We ran r2SCAN+U shifted to the HSE06 gap on V<sub>3</sub>Ba<sub>2</sub>HP<sub>6</sub>O<sub>22</sub> in P-1, triclinic and found that its RI at 589 nm (17° from the c axis) is 1.70, its RI at 589 nm (vibration direction 16° from b) is 1.72 and its index of refraction at 589 nm along a principal axis tilted 13° from a is 1.72.
When BiCdSb in P-1, triclinic is calculated with r2SCAN+rVV10, the unscreened Drude plasma energy is 4.45 eV, the smallest eigenvalue of the unscreened plasma frequency tensor is 2.38 eV, the position of the lowest plasmon resonance is 11.78 eV, the negative of the ratio of the real to the imaginary part of the permittivity at 633 nm is 0.14, the solar absorptance of an opaque sample is 35 % and the VLT (10 nm film) is 14 %.
We ran r²SCAN on Co<sub>2</sub>Sc in P6<sub>3</sub>/mmc, hexagonal and found that its spontaneous magnetization is 0.69 T and its spin polarization at the Fermi level is -47 %.
As measured, ZnGeAs2 (I-42d) has a band gap of 1.15 eV (chalcopyrite, 300 K). We ran HSE on chalcopyrite ZnGeAs2 in I-42d and found that its calculated band gap is 1.04 eV.
When Hf<sub>2</sub>La<sub>3</sub>N<sub>6</sub> in I4/mmm, tetragonal is calculated with HSE, the calculated band gap is 0.00 eV.
When Co<sub>2</sub>CsSbBr<sub>8</sub> in R-3, rhombohedral is calculated with r2SCAN+U+rVV10, the ⟨q<sub>Bader</sub>⟩(Cs) is 0.87 e, the ⟨q<sub>Bader</sub>⟩(Co) is 1.08 e, the ⟨q<sub>Bader</sub>⟩(Sb) is 1.45 e and the ⟨q<sub>Bader</sub>⟩(Br) is -0.56 e.
We ran r²SCAN on La3Ag2Al7 in R-3m and found that its reflectance at 450 nm is 60 %, its reflectance at 550 nm is 62 %, its reflectance at 633 nm is 63 % and its reflectance at 650 nm is 62 %.
We ran r2SCAN+rVV10 on Bi<sub>2</sub>Sr<sub>3</sub>BaO in I4mm, tetragonal and found that its K<sub>0</sub> is 38 GPa.
When In<sub>2</sub>PdMg<sub>5</sub> in I4/mmm, tetragonal is calculated with r²SCAN, the atomic volume is 20.4 Å^3/atom.
When Zn<sub>2</sub>Sc in Imma, orthorhombic is calculated with r²SCAN, the smallest zinc–zinc separation d<sub>min</sub> is 2.48 Å and the NN Sc–Zn separation is 2.91 Å.
We ran r2SCAN+rVV10 on ZrF<sub>4</sub>·3H<sub>2</sub>O in P2<sub>1</sub>/c, monoclinic and found that its electron DOS effective mass is 12 m₀, its effective density of states at the conduction band edge at room temperature is 1.1e+21 per cm³, its E<sub>CB2</sub> − E<sub>CB1</sub> is 0.00 eV, its hole effective mass is 27 m₀, its valence-band density-of-states effective mass is 18 m₀ and its effective DOS N<sub>v</sub> (T = 300 K) is 1.9e+21 per cm³.
We ran r²SCAN on NiCoTe6 in R-3 and found that its formation enthalpy is -0.04 eV per atom.
When Au<sub>4</sub>AgCu<sub>2</sub> in Pbam, orthorhombic is calculated with r²SCAN, the density of states at the Fermi level is 0.30 per eV per atom.
When Zr<sub>4</sub>PN<sub>3</sub> in P6<sub>3</sub>/mmc, hexagonal is calculated with r²SCAN, the volume-normalized absorption cross section of a small nanosphere in water (400–700 nm) is 30 μm²/μm³ and the volume-normalized absorption cross section of a small nanosphere in water (700–1350 nm) is 3.2 μm²/μm³.
We ran r²SCAN on CuNaPO<sub>4</sub> in P2<sub>1</sub>/c, monoclinic and found that its distance to the convex hull is 0.0 meV atom⁻¹, its atomization energy per atom is 4.79 eV per atom and its volumetric mass density is 3.93 g cm⁻³.
When Pt7Ga in Fm-3m is calculated with r²SCAN, the K<sub>0</sub> is 255 GPa.